Computed values

Task: estimate the DFT (PBEsol) result for the band of the N-H stretch of NH bonded to Hf and Si (one mode per cell) at the reacting site after the step N-H* + Hf(NMe2)4 → N-Hf(NMe2)3* + HNMe2 on a-Si$_{3}$N$_{4}$ with NH$_{2}$ and NH surface densities of 4.3 and 4.3 nm⁻² (lateral cell size 1.2 nm²) (remark: one small patch, and a learned potential made the glass; the product may have lower forms).
Answer: mean internuclear distance r of the bonds taking part in the stretch 1.029 angstrom

Task: estimate the hybrid DFT (HSE06) result for the oxygen vacancy near the interface between HfO$_{2}$ and In-terminated InP(001) (3.3 Å into the amorphous HfO2 from interface 1, the upper cation-terminated (001) face of InP against HfO2, at a site bonded to 4 Hf, Fermi level at the VBM of InP, against O2 molecules) (remark: one site in one model; not converged with the cell's size; a lower structure may be missing; not checked against measurements).
Answer: ΔH$_{f}$ (q = +2) -0.63 eV

Task: estimate the DFT (r2SCAN) result for a Zn atom (bonded to 4 O; 2.72 Å from the defect) at an O vacancy (charge 0; the missing O was bonded to 2 In and 2 Zn; nearest metals In at 1.2 Å, Zn at 2.0 Å, In at 2.5 Å, Zn at 2.7 Å and Zn at 3.6 Å) in a-In-Zn-O (cation ratio In:Zn = 1:5) (remark: such values missed their lab check; a learned potential made the glass).
Answer: ⁶⁷Zn NQCC (C_Q) -23.4 MHz and η$_{Q}$ 0.39

Task: estimate the DFT (r2SCAN) result for a free-standing [111] NW (diameter 1.3 nm) of rhodium silicide (P2$_{1}$3, cubic) (modeled as a periodic Rh$_{42}$Si$_{42}$ cell of 84 atoms) (remark: partly reconstructed from the ideal cut).
Answer: Fermi-level DOS per atom 0.391 states/(eV atom)

Q: What does ωB97X-D3(BJ) give for the gas-phase ligand exchange TaI5 + TiCl4 → TaClI4 + TiCl3I?
A: The first reactant's reacting Ta–I bond length is 2.61 angstrom, the first-reactant Mayer bond order for the Ta–I bond that undergoes reaction is 1.26, the Ta Hirshfeld charge (first reactant) is 0.34 e, the separation between the Ti and Cl atoms of the second reactant's reacting bond is 2.16 angstrom, the Mayer's bond order for the reacting titanium-chlorine bond in the second-listed reactant is 1.20 and the Hirshfeld atomic charge q(Ti) in the second reactant is 0.42 e.

Q: What does DD-r²SCAN give for an arsenic substitutional on tellurium (AsTe) in cadmium telluride (M$_{tot}$ = 1 μ_B at q = 0, M$_{tot}$ = 0 μ_B at q = -1) (remark: one charge is never the lowest (negative U); such values missed their lab check)?
A: The E$_{em}$ for electron capture at q = 0 (vertical, if radiative) is 1.33 eV and the vertical valence-band-to-defect transition energy, initial charge 0 is 0.47 eV.

Task: estimate the harmonic transition-state theory on rev-vdW-DF2 result for the hydrogenation of iPr-amd by HCOOH to HiPr-amd and HCOO on cobalt (0001) (all species adsorbed) (HiPr-amd: N,N'-diisopropylacetamidine, iPr-amd: N,N'-diisopropylacetamidinate) (remark: this method missed its lab check on barriers).
Answer: log10 of the forward rate constant in site⁻¹ s⁻¹ at 200 °C and unit coverages 8.6, log10 of the forward rate constant in site⁻¹ s⁻¹ at 300 °C and unit coverages 9.2, log10 of the forward rate constant in site⁻¹ s⁻¹ at 400 °C and unit coverages 9.6 and log₁₀(k_−1/s⁻¹), reverse step, per site with θ = 1 for each reacting adsorbate, T = 300 °C 6.7

Q: What does DFT (r2SCAN) give for ruthenium (Fm-3m, cubic) ((110) equi-biaxial tensile straining with free Poisson relaxation perpendicular to the plane) (remark: past the first instability in r2SCAN)?
A: The minimum acoustic tensor eigenvalue ρv² under 4% biaxial strain is 91.4 GPa, the minimum acoustic tensor eigenvalue ρv² under 8% biaxial strain is 72.4 GPa and the minimum acoustic tensor eigenvalue ρv² under 12% biaxial strain is 51.6 GPa.

Q: What does DFT (PBEsol) give for dinickel silicide (Pnma, orthorhombic) (Co$_{2}$Si-type, b < a < c, uniaxial tension along [001], all other stress components relaxed) (remark: not checked against measurements)?
A: The engineering tensile strain at peak stress is 14.4 %.

Task: estimate the PBEsol on r²SCAN geometries result for an extra Na atom in amorphous Ir45Ta55 (relaxed from the largest voids, mean over sites) (remark: not checked against measurements; a learned potential made the glass).
Answer: incorporation energy with respect to bulk Na 2.60 eV and saddle-point solution energy of the lowest-barrier hop vs. bulk Na 4.09 eV

Task: estimate the RPBE//r²SCAN+rVV10 result for the reaction 1/2 O2(g) → O(surface) on Ir(100) slab, initially bare, with O surface coverage of 13.6 atoms per square nanometre (lateral cell area of 1.18 nm²) (remark: r2SCAN+rVV10 missed its lab check).
Answer: cumulative average reaction energy up to this coverage, starting from zero -1.27 eV and average ΔE of reaction over the coverage range from 10.2 per nm² to the present coverage -0.98 eV

Task: estimate the RPBE//rev-vdW-DF2 result for the loss of one H atom from adsorbed HCOOH to the Mo(110) surface, leaving HCOO* and H*, at a CO precoverage of 7.1 per nm² (simulation cell of 1.12 nm² in the surface plane) (remark: not checked against measurements).
Answer: ΔE of reaction with adsorbates at infinite separation -0.91 eV